DFT results

At the DFT-LDA level, MgCu4Sn-type LaMgNi4 (-1.5% isotropic strain within the (001) plane) shows a density of states within about 0.2 eV of the Fermi level of 0.965 states/eV per atom.